In2NiPdSr2 in Pmn2_1 / SOGGA (remark: doubtful: it includes the strain energy of another functional's geometry) / energy of mixing ΔE_mix (reference states: SrPdIn and SrNiIn, both in space group Pnma): 1.851 meV atom⁻¹